Computed values

non-crystalline In-Ga oxide of metal composition In:Ga = 1:5, Ga atom (bonded to 4 O; to 5 O without the defect; 2.18 Å from the defect) at an O vacancy with two H 4.2 and 7.2 Å away (charge +2; as one H on metal and a hydroxyl; the missing O was bonded to 3 Ga; the metals nearest to the vacant site are Ga at 1.9 Å, Ga at 2.2 Å, Ga at 2.3 Å, Ga at 3.0 Å and Ga at 3.0 Å)
functional: DFT (r2SCAN)
remark: such values missed their lab check; a learned potential made the glass
⁷¹Ga NMR quadrupolar coupling parameter C_Q: -13.8 MHz
η (EFG): 0.30